First-principles data

[DFT (PBEsol)] Ge1 Hf1 Ti1 in Ima2, #46: volume = 17 Å³/atom
[TASK] F3 N1 Zn3 in Pm-3m, #221: directionally averaged hole effective mass (harmonic mean) = 0.762 m_0
[DFT (PBEsol)] Al6 As3 P2 Sb1 in P-4m2, #115: computed band gap Eg = 0.8 eV
[DFT (PBEsol)] Al1 Ga1 Te3 in Cc, #9: directionally averaged hole effective mass (harmonic mean) = 0.601 m_0, G_VRH = 17.02 GPa, polycrystalline Young's modulus (Hill) = 42.15 GPa, maximum phonon frequency at Γ (simulation cell) = 331.4 cm⁻¹, formation energy referenced to the Imm2 phases of Al2Te3 and Ga2Te3 = 1.832 meV per atom, ν (Hill average) = 0.238
[DFT (PBEsol)] Hg1 S4 Se2 Zn5 in P3m1, #156: volume = 21 Å³/atom
[DFT (PBEsol)] Be4 Cd1 Te8 Zn3 in P3m1, #156: Debye temperature (elastic) = 250.8 K
[MACE-MPA-0 (machine-learned potential)] Ge1 O6 Ti2 in P-31m, #162: G_VRH = 108.9 GPa, polycrystalline Young's modulus (Hill) = 278.5 GPa, elastic stiffness c11 = 384.7 GPa, elastic stiffness c12 = 158.9 GPa, elastic stiffness c13 = 138.1 GPa, elastic stiffness c33 = 280.6 GPa
[DFT (PBEsol)] Al1 Ca3 In2 in P4/mmm, #123: lowest zone-centre optic mode frequency (negative when imaginary) = 71.22 cm⁻¹